AgFeC2O6 (R-3) (-2% uniaxial strain along [0001]) was studied in PBE0 (remark: not the ground state), where its largest spin moment on one atom equals 4.121 μB. matlockite (PbFCl) (No. 129) (-3% [001] uniaxial strain) was studied in DFT (PBEsol), where its lowest optical phonon at the zone centre (negative if imaginary) equals 46.83 cm⁻¹, its mean electronic relative permittivity equals 4.822, its long-wavelength refractive index (mean over directions) equals 2.196 and its birefringence (extraordinary less ordinary index) equals -0.103. Experiment gives unstrained PbFCl (matlockite, P4/nmm) a refractive index of 2.1 (at 589 nm). Within DFT-LDA, 4H-SiC ((0001) in-plane biaxial strain of +1.5%, no out-of-plane cell relaxation) is found to have an energy relative to the unstrained cell of 8.376 meV/atom and a mean in-plane stress, positive in tension of 8.885 GPa. TaRu$_{3}$ (No. 221) was studied in DFT (PBEsol) (remark: doubtful: it includes the strain energy of another functional's geometry), where its formation energy equals -0.16 eV/atom.